Calculated properties

With r²SCAN, we obtain for the (010) surface of monoclinic AlLa₂O₆Ru (space group P2₁/c, No. 14) a workfunction of 4.33 eV.

With r²SCAN, we obtain for the (011) surface of orthorhombic Fe₂GeSiZr₂ (space group Pmma, No. 51) a workfunction of 3.85 eV.

With r²SCAN, we obtain for the (101̄1) surface of rhombohedral CaLaSb₂ (space group R3̄m, No. 166) a workfunction of 3.27 eV.

Calculations on the (101̄0) surface of hexagonal C₂NbTa (space group P6₃/mmc, No. 194) with r²SCAN yield a workfunction of 3.50 eV.

With r²SCAN, we obtain for the (201) surface of tetragonal NaPd₆Ta (space group P4/mmm, No. 123) a workfunction of 4.19 eV.

With r²SCAN, we obtain for the (221) surface of CsCl-type RhIn (space group Pm-3m) a workfunction of 4.43 eV.

With r²SCAN, we obtain for the (021) surface of orthorhombic Al₃Ce₂Ni₄ (space group Cmce, No. 64) (non-spin-polarized) a workfunction of 2.95 eV.

With r²SCAN, we obtain for the (010) surface of orthorhombic CuOTi₃ (space group Cmcm, No. 63) a workfunction of 3.80 eV.

With PBEsol, we obtain for the (111) surface of tetragonal Rh₂SnTi (space group I4/mmm, No. 139) a workfunction of 4.34 eV.

With r2SCAN+rVV10, we obtain for the (0001) surface of rhombohedral N₂O₂RbY₂Zr (space group R3̄m, No. 166) a workfunction of 2.59 eV.

With r²SCAN, we obtain for the (111) surface of cubic NiSc (space group Pm3̄m, No. 221) (non-spin-polarized) a workfunction of 3.31 eV.

With r²SCAN, we obtain for the (211) surface of tetragonal Mo₇V (space group P4/mmm, No. 123) a workfunction of 3.81 eV.

With r²SCAN, we obtain for the (110) surface of tetragonal CuMn₃ (space group P4/nmm, No. 129) a workfunction of 4.46 eV.

With r2SCAN+rVV10, we obtain for the (100) surface of orthorhombic Ni₃Th (space group Pmma, No. 51) (non-spin-polarized) a workfunction of 3.49 eV.

With r²SCAN, we obtain for the (001) surface of BaIrAs2 (space group C2/m) a workfunction of 3.33 eV.

Calculations on the (100) surface of NaCl-type thorium nitride with r2SCAN+rVV10 yield a workfunction of 2.53 eV. In the lab, ThN (Fm-3m) shows a work function of 3.1 eV.

With r2SCAN+rVV10, we obtain for the (110) surface of orthorhombic C₂TeY₂ (space group Cmcm, No. 63) a workfunction of 3.45 eV.

Calculations on the (111) surface of orthorhombic Gd₃Ir (space group Pnma, No. 62) with r2SCAN+rVV10 yield a workfunction of 2.95 eV.

Calculations on the (10-17) surface of Nb3ReOs (space group R-3m) with r²SCAN yield a workfunction of 4.22 eV.

With r²SCAN, we obtain for the (111) surface of CuAl (space group Pm-3m) a workfunction of 4.60 eV.

Calculations on the (0001) surface of trigonal Co₉Fe₂Ru (space group P3̄m1, No. 164) with r²SCAN yield a workfunction of 5.10 eV.

With r²SCAN, we obtain for the (103) surface of tetragonal Be₂CuPt₄ (space group I4/mmm, No. 139) a workfunction of 4.88 eV.

Calculations on the (0001) surface of rhombohedral CeN₄NaZr₂ (space group R3̄m, No. 166) with PBEsol yield a workfunction of 1.90 eV.

With r2SCAN+rVV10, we obtain for the (011̄5) surface of rhombohedral In₃Se₂ (space group R3̄m, No. 166) a workfunction of 4.20 eV.